According to r2SCAN+D4, trigonal AlGeTe3 in P-31m, no. 162 has a κL along the highest-κ direction at 300 K (r2SCAN, BTE) of 5.19 W/(m·K).

According to r2SCAN+rVV10, orthorhombic AlTb3S6 in Cmc2_1, no. 36 has a κL along the highest-κ direction at 300 K (r2SCAN, BTE) of 4.22 W/(m·K).

According to r2SCAN, Sc2WO6 in P42/mnm has a κL along the highest-κ direction at 300 K (r2SCAN, BTE) of 10.43 W/(m·K).

At the r2SCAN level, CuPt-ordered GaInP2 shows a κL along the highest-κ direction at 300 K (r2SCAN, BTE) of 45.95 W/(m·K).